| compound | symmetry | method | remark | magnetic moment per atom [μ_B/atom] |
|---|---|---|---|---|
| CuIn5O8 | F-43m | r²SCAN+rVV10 | the magnetic order is undecided | 0.02 |
| BaCu3Al2 | Cmcm | DFT-r2SCAN | - | 0.00 |
| Ti5Bi4 | I4/m | DFT-r2SCAN | - | 0.61 |
| InGe6Se8 | R-3 | r²SCAN+rVV10 | - | 0.00 |
| ordered Mg0.25Cd0.75S | P-43m | DFT-HSE06 | - | 0.00 |
| KGdS2 | R-3m | DFT-r2SCAN | - | 0.00 |
| CsZnScSe3 | Cmcm | r²SCAN+rVV10 | - | 0.00 |
| Y3Zn3Al2 | Cmcm | DFT-r2SCAN | the magnetic order is undecided | 0.05 |
| Ba2Zr3MoF20 | P1 | DFT-r2SCAN | the magnetic order is undecided | 0.08 |
| HfTa5C6 | C2/m | DFT-r2SCAN | - | 0.00 |
| Zr3AlC | Pm-3m | r²SCAN+rVV10 | - | 0.00 |
| CePd3As2 | C2/m | DFT-r2SCAN | the magnetic order is undecided | 0.00 |
| TaWB | Ima2 | DFT-r2SCAN | - | 0.00 |
| Pd4Cu5Al | P-1 | r²SCAN+rVV10 | - | 0.00 |
| Li2ZnGeS4 | Pc | DFT-r2SCAN | - | 0.00 |
| Ti8CO4 | P-4m2 | r²SCAN+rVV10 | - | 0.00 |
| Y7InCr8Te8O48 | P-1 | r²SCANh | - | 0.00 |
| YNb2O5N | P1 | DFT-HSE06 | - | 0.00 |
| CoHf2N2 | I4/mmm | DFT-r2SCAN | - | 0.16 |
| CdIn2GeN4 | I-42m | r²SCANh | - | 0.00 |
| CaPd3P16F48 | R3m | r²SCAN+rVV10 | the magnetic order is undecided | 0.03 |
| NaScGe2O6 | C2/c | DFT-r2SCAN | - | 0.00 |
| Zr2CSe MAX phase | - | DFT-PBEsol | - | 0.00 |
| Sr2CaWO6 | P21/c | r²SCAN+rVV10 | - | 0.00 |